DFT results

Q: What does transition-state theory on optB88-vdW//r²SCAN+rVV10 give for the reaction [C6H17N2Si]* + Hf(NMe2)4 → NMe2* + [C6H17N2Si]Hf(NMe2)3* (Hf(NMe2)4 = tetrakis(dimethylamido)hafnium) at a full inhibitor layer of bis(dimethylamino)dimethylsilane (bound by SiMe2(NMe2)2 → SiC6H17N2* + ½ H2; 2.0 per nm²) on bare molybdenum(110) (1.54 nm² cell, gas at 10 Pa) (remark: not checked against measurements; from a constrained structure, not a true saddle; the final products' energy is unknown; with estimated vibrations)?
A: The log10 of the site-normalised net rate (s⁻¹) at 150 °C, parallel reactions not considered is -33.8, the log10 of the site-normalised net rate (s⁻¹) at 250 °C, parallel reactions not considered is -28.6 and the log10 of the site-normalised net rate (s⁻¹) at 350 °C, parallel reactions not considered is -24.9.

Task: estimate the r²SCAN-D4//ωB97X-D3(BJ) result for the gas-phase abstraction reaction of RhCl(CO)2 with SiH3 to give Rh(CO)2 and SiH3Cl (remark: the same calculation in ωB97M-V missed its lab check on activation energies; the saddle lies below the separated products).
Answer: 298 K activation enthalpy for the doublet channel measured from the separated-reactant asymptote -134.1 kJ mol⁻¹

Q: What does LAK on r²SCAN geometries give for an In atom (bonded to 5 O; 2.61 Å from the defect) at interstitial H (charge +1; as a hydroxyl; nearest metals Zn at 2.5 Å, In at 2.6 Å, Ga at 2.9 Å, Zn at 2.9 Å and Zn at 3.1 Å) in a-InGaZnO4 obtained at a quenching rate of 3 K ps⁻¹ (remark: such values missed their lab check, which had only other elements; a learned potential made the glass; includes a lasting rearrangement of the glass)?
A: The ¹¹⁵In quadrupole coupling C_Q (eQV_zz/h) is -240 MHz.

Task: estimate the PBEsol on r²SCAN+rVV10 geometries result for the 180° domain wall on (010) in polar orthorhombic (Pca21) Zr0.875Ti0.125O2 (with the tetragonal pattern kept and the polar layers in register, one random arrangement of 216 sites) (remark: not checked against measurements; the walls aren't all flat).
Answer: domain wall formation energy per unit area 214 mJ/m²

Q: What does rev-vdW-DF2 give for O in place of one Ru atom in the top plane of the Ru(10-10) surface (O relaxes off the site) (remark: this method missed its lab check on pure metals; metastable, as the impurity lies lower away from the site)?
A: The incorporation energy of O in place of Ru (vs. gaseous H2O less H2 for O, crystalline Ru for the removed atom) is 0.71 eV and the segregation energy relative to the equivalent site 4.6 Å below the surface (negative if this site is favored) is -3.00 eV.

Q: What does r²SCAN+rVV10 give for the short-circuited TiN(111)/Pca2_1-Hf0.5Zr0.5O2(001)/TiN(111) heterostructure with each electrode terminated by its Ti plane (8 cation planes thick, ordered alloy, at -2% biaxial strain, rock-salt TiN strained to fit the film, abrupt single-domain model, polarization counted from cubic fluorite, at the interface that the polarization points toward) (remark: not checked against measurements; the film reconstructed here)?
A: The area-normalised count of contacts from film hafnium to electrode titanium is 14.5 per nm², the shortest contact distance between film Hf and electrode Ti atoms is 2.90 Å and the interatomic distance averaged over Hf(film)···Ti(electrode) contacts is 3.33 Å.

Q: What does GGA-PBEsol give for BaPtGe3 (I4mm) (r2SCAN structure)?
A: The resistivity–mean free path product for transport along a, constant-λ approximation is 16.5 ×10⁻¹⁶ Ω m², the ρ₀λ product along c (constant mean free path approximation) is 22.3 ×10⁻¹⁶ Ω m² and the resistivity scaling figure of merit ρλ (constant-λ approximation, from orientation-averaged σ) is 18.1 ×10⁻¹⁶ Ω m².

Task: estimate the r²SCAN with half a core hole result for an O atom (neighbours Ga at 1.85 Å (which has 4 O), Ga at 1.93 Å (5 O), In at 2.23 Å (5 O); 2.57 Å from the defect) at an O vacancy (charge 0; the missing O was bonded to 1 In, 1 Ga and 1 Zn; nearest metals Zn at 1.7 Å, In at 1.8 Å, Ga at 2.4 Å, Zn at 2.9 Å and In at 3.2 Å) in non-crystalline In–Ga–Zn oxide with [In]:[Ga]:[Zn] = 2:1:2 (1 eV broadening, energy scale calibrated to ZnO's measured peak) (remark: not checked against measurements; a learned potential made the glass).
Answer: peak absorption cross section at the oxygen K edge (1st peak out of 4) 1.22 Mb, peak absorption cross section at the oxygen K edge (2nd peak out of 4) 0.95 Mb, O K-edge absorption cross section at the 3rd of 4 peaks 0.67 Mb and oxygen K-edge X-ray absorption cross section at peak 4 of 4 0.62 Mb

Q: What does RPBE give for interfacial Si in the Ir(111)/N-TiN(111) coincidence interface (N-terminated TiN) (one solute atom per 1.02 nm², matched at 16:13 surface cells, rotated by 13.9°, TiN strained by 0.8% and 0.8%) (remark: not checked against measurements; an idealized interface, with no sites tried inside the TiN)?
A: The min E_seg vs. substitutional solute in bulk Ir (E_seg < 0: segregation favored) is -1.37 eV.

Q: What does r²SCAN-D4//ωB97X-D3(BJ) give for the gas-phase reaction Hf(CH3O)(MeCp)2(CH3) + SiH3OH → Hf(OSiH3)(CH3O)(MeCp)2 + CH4 (second reactant: a molecular model of a lone silanol, in its smallest model; surface modeled: silica) (remark: not checked against measurements)?
A: The reaction enthalpy ΔH_r (298 K) is -185.3 kJ mol⁻¹.

Q: What does PBEsol ΔSCF on r²SCAN+rVV10 geometries give for a Cl atom (in ClMoO2; bonded to Mo) of the adsorbed product of the step MoO2Cl2 → MoO2Cl* + Cl* on bare W(110) (coverage 0.88 per nm²) (remark: not checked against measurements; the product may have lower forms)?
A: The Cl 2p3/2 binding energy shift relative to Cl bonded to Mo in gas-phase MoO2Cl2 (work function of the adsorbate-free surface added) is -3.61 eV.

Q: What does optB88-vdW//rev-vdW-DF2 give for the reaction Al(hfac)(CH3)* → Al(CH3)* + hfac* on Rh(211) (hfac: hexafluoroacetylacetonate) (remark: the same calculation in rev-vdW-DF2 missed its lab check)?
A: The forward barrier E_a,fwd, referenced to the adsorbed reactant is 1.18 eV.